Q: What does r2SCAN+rVV10//rev-vdW-DF2 give for the reaction Ru(CH2CHCHCH2)* + O* → Ru* + CH2CHCHCH2O* on Ru(0001) (remark: the same calculation in rev-vdW-DF2 missed its lab check)?
A: The activation energy relative to the separately adsorbed reactants is 2.38 eV.

Task: estimate the DFT (PBEsol) result for a lone Cu atom adsorbed on Cl-covered Si(100)-2×1 (two Cl per dimer, one on each Si atom) (remark: the same calculation in r2SCAN+rVV10 missed its lab check on metal adatoms; the adatom is metastable, as it's lower once it enters or rearranges the surface).
Answer: Eb of the adatom relative to the free atom (negative = bound) -2.496 eV

Task: estimate the optB88-vdW//r2SCAN+rVV10 result for benzenethiol adsorbed on pristine TiN(100) (1.16 nm² cell) (remark: not checked against measurements).
Answer: molecular adsorption energy (negative if bound) -1.18 eV

Q: What does RPBE-D3//r2SCAN+rVV10 give for SiMe2(NMe2)2 adsorbed on bare AlN(10-10) (coverage 1.08 per nm², intact) (remark: not checked against measurements; at best metastable, as a reacted form is lower in r2SCAN+rVV10)?
A: The adsorption energy, defined as E(adsorbate/surface) − E(surface) − E(free adsorbate) is -2.39 eV.